The reaction O-H* + Mo(PhEt)2 → O-Mo(PhEt)(PhEt·H)* (Mo(PhEt)2 = bis(ethylbenzene)molybdenum) at a full inhibitor layer of (dimethylamino)trimethylsilane (bound by SiMe3(NMe2) + H* → SiC3H9* + C2H7N; 2.8 per nm²) on a-SiO₂ slab with 4.1 surface OH per nm² (1.45 nm² supercell) was studied in r2SCAN+rVV10 (remark: not checked against measurements; a spectator ligand has slipped on or left its metal; an unconfirmed saddle; one patch of a glass that a learned potential made; the slab has a lower form), where its apparent barrier (transition state vs. separated reactants) equals 2.84 eV, its activation energy E_a referenced to the adsorbed state equals 3.56 eV and its inhibitor-induced shift in transition-state energy (inhibited minus uninhibited surface, each at its best site) equals 2.93 eV.